{"formula": "Cd10SSe9", "sg": "Cm", "case": "+4.5% shear, axes [010] and [100]", "xc": "optB88-vdW", "hole mass (harmonic mean over directions) [m_e]": 0.160}
{"formula": "Ba3Ti2SnO9", "sg": "Cmmm", "case": "(001) in-plane biaxial strain of -3%", "xc": "DFT-PBE", "remark": "doubtful", "hole mass (harmonic mean over directions) [m_e]": 1.141, "energy relative to the unstrained cell [meV/atom]": 26.06}
{"formula": "La2YAlO6", "sg": "P-6m2", "xc": "mBJ", "remark": "doubtful", "hole mass (harmonic mean over directions) [m_e]": 2.748}
{"formula": "Sr2HfSnO6", "sg": "I4/m", "case": "-1% uniaxial strain along [110]", "xc": "vdW-DF", "remark": "doubtful", "hole mass (harmonic mean over directions) [m_e]": 2.241}